Simulation summary

At the r²SCAN on HSE06 geometries level, Sn substituting for Mg in MgO (No. 225) (charge +1, spin 1/2, about Oh symmetry, nucleus: Sn with 6 O at 2.18 Å, part of the defect and with the most spin) (remark: this charge is never the stable one) shows a net spin on the atom (in its Voronoi cell) of 0.326 electrons.

According to r²SCAN on HSE06 geometries, C on O's site next to Si on Hf's site in monoclinic HfO2 (P21/c) (charge -1, spin 1/2, on the O site with 4 Hf at a mean 2.20 Å, about C1 symmetry, nucleus: Hf with 6 O at 2.02 to 2.31 Å and 1 C at 2.33 Å, 2.33 Å from the atom with the most spin) (remark: this charge is never the stable one) has a net spin on the atom (in its Voronoi cell) of 0.016 electrons.

According to r²SCAN on HSE06 geometries, Co at an interstitial site in zinc blende Si$_{0.5}$Ge$_{0.5}$ (No. 216) (an ordered alloy, charge +1, spin 1, about Td symmetry, nucleus: Co with 4 Si at 2.45 to 2.46 Å and 6 Ge at 2.80 to 2.81 Å, part of the defect and with the most spin) has a net spin on the atom (in its Voronoi cell) of 1.709 electrons.

According to PBEsol on HSE06 geometries, Fe on Ga's site next to interstitial H in beta-Ga2O3 (C2/m) (charge 0, spin 2, on the Ga site with 6 O at a mean 2.00 Å, about C1 symmetry, nucleus: Fe with 6 O at 1.99 to 2.30 Å, part of the defect and with the most spin) has a net spin on the atom (in its Voronoi cell) of 3.644 electrons.